Calculated properties

SrO<sub>6</sub>Br<sub>2</sub> (space group C2/c), on the lattice of BaO6Br2; DFT-r2SCAN (remark: doubtful: two programs disagree under PBEsol); effective mass of electrons: 1.46 m₀
SrFeAl<sub>2</sub> (space group Cmcm); MACE-MPA-0 (machine-learned potential) (remark: not the ground state; without LO-TO splitting); maximum zone-center phonon frequency (no LO-TO splitting): 284 cm^-1
CeTi2B2 (space group I4/mmm); RPA@r2SCAN; formation energy per atom: -0.3 eV per atom
NbCrPt<sub>14</sub> (space group P-1); HSE12s; magnetic moment: 0.1 Bohr magnetons per atom
Rh<sub>2</sub>NiSe<sub>6</sub> (space group C2/m); DFT-PBEsol; formation energy per atom: -0.4 eV per atom
TaNbMoS<sub>6</sub> (space group Cm); DFT (LDA) (remark: doubtful: it includes the strain energy of another functional's geometry); formation energy per atom: -1.1 eV per atom
CaNi<sub>4</sub>In<sub>2</sub>Sn (space group R-3m); WC; average DOS within approximately ±0.2 eV of the Fermi level: 0.528 states/eV per atom
BaAu<sub>2</sub>Al<sub>2</sub> (space group P4/nmm), at 1 GPa; DFT-PBEsol; average volume per atom: 22 Å^3/atom
MgCdZn<sub>4</sub>S<sub>6</sub> (space group P3m1); DFT-HSE06; calculated smallest direct gap: 2.854 eV; harmonic mean of the directional hole effective masses: 0.652 m₀
K<sub>2</sub>ZrTaO<sub>6</sub> (space group Fm-3m), +0.75% biaxial strain in the (001) plane; SevenNet-l3i5 (machine-learned potential); average volume per atom: 14 Å^3/atom
Mn<sub>2</sub>Rh<sub>3</sub>Bi (space group P-3m1); DFT-PBEsol; D<sub>calc</sub>: 11.42 g/cm3; average distance from each atom to its closest neighbor: 2.613 angstrom; unit cell dimension a: 4.373 angstrom; unit-cell edge length c: 5.512 angstrom; average of the 8 shortest interatomic distances from the Bi site: 2.737 angstrom
Ni<sub>9</sub>Al<sub>2</sub>Si (space group P4/mmm), at 1.5 GPa; DFT-r2SCAN; unit cell dimension a: 3.496 angstrom; unit-cell edge length c: 10.48 angstrom; D<sub>calc</sub>: 7.909 g/cm3; average distance from each atom to its closest neighbor: 2.450 angstrom; shortest Al–neighbor distance in the first coordination shell: 2.472 angstrom; distance from aluminum to the furthest atom in its first coordination sphere: 2.506 angstrom
Ti2CoAl5 (space group P4/mmm); LDA+SOC; average DOS within approximately ±0.2 eV of the Fermi level: 0.680 states/eV per atom; maximum local spin moment: 0.358 μB; largest magnitude of the atomic orbital moment μ<sub>L</sub>: 0.027 μB
C<sub>16</sub>H<sub>22</sub>N<sub>2</sub>O<sub>4</sub>S (space group P1); HSE06+D3(BJ); effective mass of electrons: 1.92 m₀
ScNb<sub>4</sub>Fe<sub>5</sub> (space group P4/mmm), -1.2% uniaxial strain along [100]; SevenNet-l3i5 (machine-learned potential); energy relative to the unstrained structure: 0.763 meV/atom; uniaxial stress σ (positive in tension): -1.388 GPa
C15 TaCo<sub>2</sub> (space group Fd-3m); PBEsol+SOC; magnetic moment: 0.2 Bohr magnetons per atom